Computed values

triclinic AuMnPd4 (P-1, No. 2) was studied in r²SCAN, where its volume equals 15.3 Å³ per atom.